Crystal & Symmetry & System & Functional & Result \\
\hline
Cu$_{3}$Tb$_{3}$Sb$_{4}$ & I$\bar{4}$3d, cubic & O incorporated on the Sb sublattice & r2SCAN with HSE06 band edges & E$_{ZPL}$ (electron capture, initial charge +1) 0.38 eV; relaxation energy E$_{rel}$ (electron capture, initial charge +1) 0.51 eV; average vibrational quantum for electron capture by a centre of charge +1 5 meV; lower limit on the Huang–Rhys factor for electron capture by a center of charge +1 94.5; classical electron capture barrier ΔE$_{b}$ (initial charge +1) 0.01 eV \\
monoclinic As$_{2}$Te$_{3}$ & - & Sn incorporated on the As sublattice, site 4i at 0.29 0 0.86 & DD-RSH-CAM & ZPL position for hole capture by a center of charge -1 0.39 eV; lattice relaxation energy for hole capture by the -1 charge state 0.09 eV; luminescence band maximum for radiative capture of a hole by the defect with charge -1 0.31 eV; 300 K emission peak width (FWHM) for capture of a VBM hole by the -1 charge state 0.16 eV \\
Zn$_{4}$TeSe$_{3}$ & P$\bar{4}$3m, cubic & Te antisite on the Zn site & r2SCAN+rVV10 with HSE06 band edges & E$_{ZPL}$ (electron capture, initial charge +1) 1.39 eV; relaxation energy E$_{rel}$ (electron capture, initial charge +1) 0.45 eV; average vibrational quantum for electron capture by a centre of charge +1 19 meV; lower limit on the Huang–Rhys factor for electron capture by a center of charge +1 24.1; classical electron capture barrier ΔE$_{b}$ (initial charge +1) 0.50 eV; PL peak position for radiative electron capture by the +1 charge state 0.95 eV \\
Zn$_{2}$HgSe$_{3}$ & Cc, monoclinic & Se self-interstitial & r2SCAN+rVV10 with HSE06 band edges & E$_{ZPL}$ (electron capture, initial charge +1) 1.06 eV; relaxation energy E$_{rel}$ (electron capture, initial charge +1) 0.26 eV; average vibrational quantum for electron capture by a centre of charge +1 23 meV; lower limit on the Huang–Rhys factor for electron capture by a center of charge +1 11.1; classical electron capture barrier ΔE$_{b}$ (initial charge +1) 0.63 eV; PL peak position for radiative electron capture by the +1 charge state 0.80 eV \\